Computed values

compound	symmetry	system	method	remark	result	lab value
CuIr2Nb	P4/mmm, no. 123	-	PBEsol+SOC	-	density of states within about 0.2 eV of the Fermi level 0.250 states/eV per atom	-
CsCl-type ruthenium aluminide	-	-	LDA	-	density of states within about 0.2 eV of the Fermi level 0.758 states/eV per atom; mean Fermi velocity 5.804 10⁵ m/s; Drude plasma energy (mean over directions) 8.006 eV; resistivity times mean free path, ρλ (mean over directions) 5.460 10⁻¹⁶ Ω m²	-
YNiC2	Amm2	-	r2SCAN	-	volume 12.1 Å³/atom	-
Ni2In3	P-3m1	+1.6% uniaxial strain along [11-20]	MACE-MPA-0 (machine-learned potential)	-	energy relative to the unstrained cell 1.523 meV/atom; uniaxial stress, positive in tension 1.669 GPa	-
Mg2AgInTe4	I-42m	-	PBEsol	doubtful	mean electronic relative permittivity 7.944; mean lattice thermal conductivity at 300 K 2.825 W/(m K); lattice thermal conductivity across the c axis at 300 K 2.896 W/(m K); lattice thermal conductivity along the c axis at 300 K 2.682 W/(m K); mean lattice thermal conductivity at 300 K with a single isotope of each element 2.851 W/(m K); long-wavelength refractive index (mean over directions) 2.818	-
Au2HgSiS4	I-42m	-	r2SCAN	-	density 7.082 g/cm³; mean distance to the nearest neighbour 2.293 Å; lattice constant a 5.627 Å; lattice constant c 11.12 Å; mean distance from the Au site to its 4 nearest neighbours 2.501 Å	-
SnGaAu	F-43m, no. 216	on the lattice of NiGaSn	vdW-DF3-opt1	-	density of states within about 0.2 eV of the Fermi level 0.257 states/eV per atom; mean Fermi velocity 11.24 10⁵ m/s	-
Sr2IrCuN2	Pmmm	-	HSE06	-	energy of formation -0.49 eV/atom	-
Sb2S2Te	R3m, no. 160	-	LDA	doubtful: it includes the strain energy of another functional's geometry	energy of formation -0.25 eV/atom	-
Ag2La2ON3	Pm	-	PBEsol+SOC	-	calculated band gap 0.00 eV	-
ordered Zn0.5Cd0.5O	P4/mmm, no. 123	+1.2% uniaxial strain along [001]	HSE06	without LO-TO splitting	top optical phonon 464 cm-1	-
Ir3MoTi4	I4/mmm, no. 139	-	PET-OMat-S (machine-learned potential)	-	energy of formation -0.80 eV/atom	-
ordered BiSeI0.5Br0.5	Pm, no. 6	-	r2SCAN+D3(BJ)	-	lowest optical phonon at the zone centre (negative if imaginary) 38.61 cm⁻¹	-
GaSc6N7	R-3, no. 148	-	PBEsol	-	elastic Debye temperature 825.2 K	-
NbTiSi4C6	Pmm2, no. 25	-	PBEsol	-	density of states within about 0.4 eV of the Fermi level 0.213 states/eV per atom; shear modulus (Hill average) 83.34 GPa; Young's modulus (Hill average) 220.4 GPa; Poisson's ratio (Hill average) 0.322; longitudinal speed of sound in a polycrystal 8.945 km/s; transverse speed of sound in a polycrystal 4.583 km/s	-
magnesium germanide	P-62m, no. 189	-	PBEsol	-	transverse speed of sound in a polycrystal 3.148 km/s; elastic Debye temperature 384.7 K	Mg2Ge (Fm-3m): Debye temperature 488 K